When a 2D slab of rhombohedral Mn₃PtS₈ (space group R-3m) (1L) is calculated with hybrid DFT (HSE06), the total magnetic moment per atom is 0.75 μB per atom.
When Be2GeSiAs2P2 (space group P1) is calculated with MACE-MPA-0+D3(BJ) (machine-learned potential), the E_f is -0.25 eV/atom.
When the (11-20) surface of Fe2CoNi3 (space group P-3m1) (4.9 Å film) is calculated with DFT-PBEsol, the E_surf is 2.71 J m-2.
When a neutral O interstitial in fluorite plutonia (24 atoms/cell) is calculated with DFT (r2SCAN), the total spin magnetic moment of the cell is 30 μB and the largest on-site spin moment is 4.143 μB.
We ran rSCAN on a Sn substitutional on Si (site 2 of 2) in kyanite (Al₂SiO₅) (space group P-1) (on 1 of 4 sublattice sites) and found that its calculated max. energy gap near EF is 4.796 eV and its calculated energy separation between the highest filled and lowest empty states is 4.796 eV. Experimentally, undoped Al2SiO5 (kyanite, P-1) has a band gap of 9.4 eV (300 K, normal-incidence specular reflectance).
We ran DFT-PBEsol on tetragonal Ti₃VMo₄Pd₄ (space group I4mm) and found that its E_f is -0.36 eV/atom.
We ran hybrid DFT (HSE06) on a neutral Sn antisite on the Ti site (next to 4 S and 2 Se) in a sheet of TiSnS₃Se (36 atoms/cell) and found that its height difference Δz between the highest and lowest atoms is 3.197 Å, its avg. 1NN radial relaxation around the defect (+ outward, − inward) is 0.107 Å and its largest displacement magnitude among host-lattice atoms is 0.199 Å.
We ran DFT (LDA) on monoclinic ordered SrSi₀.₅Ge₀.₅F (space group Cm) (remark: doubtful) and found that its electron effective mass is 0.29 m_0.
We ran DFT (LDA) on a Ge substitutional on In in monoclinic InAlSe₃ (space group Cc) (on 1 of 6 sublattice sites) (remark: doubtful) and found that its total spin magnetic moment of the cell is 0.356 μB and its largest on-site spin moment is 0.061 μB.
We ran DFT (r2SCAN) on F substituting for O (site 2 of 2) in a sheet of ScOI (1 in 8) (remark: doubtful: the moment doesn't fit the electron count, so bands are partly filled on this k-mesh) and found that its total spin magnetic moment of the cell is 0.778 μB and its largest on-site spin moment is 0.135 μB.
When an In substitutional on Al (site 1 of 3) in monoclinic TiAl₅ (space group C2/m) (on 1 of 30 sublattice sites) is calculated with DFT-PBEsol, the substitution energy E_sub is 0.68 eV.
When a H substitutional on O (3-fold site) in monoclinic YSeO₃F (space group P2₁/c) (on 1 of 12 sublattice sites) is calculated with SevenNet-l3i5 (machine-learned potential), the substitution energy E_sub is 2.96 eV.
We ran sX-LDA on the (11-20) trigonal La₂LuScO₆ surface (space group P3m1) (film 5.6 angstroms in thickness) and found that its CBM depth below vacuum is 1.41 eV.
When a neutral Sn vacancy in tetragonal In₃Sn (space group P4/mmm) (In-rich limit, 32-atom supercell) is calculated with DFT-PBEsol (remark: doubtful), the formation energy is 0.43 eV.
When a Cu substitutional on Pd in cubic Pd₃In (space group Pm-3m) (on 1 of 24 sublattice sites) is calculated with MACE-MPA-0 (machine-learned potential), the substitution energy E_sub is 0.08 eV.
When the (110) surface of Co (space group Fm-3m) (8.6 Å film) is calculated with DFT-PBEsol, the electron work function is 4.55 eV. Experiment gives Co (fcc, Fm-3m) a work function of 5 eV.